Computed values

| Compound | Symmetry | System | Functional | Hole mass (harmonic mean over directions) [m_e] |
|---|---|---|---|---|
| Hg6Si2O7 | C2/m | -1.6% uniaxial strain along [100] | LDA | 0.742 |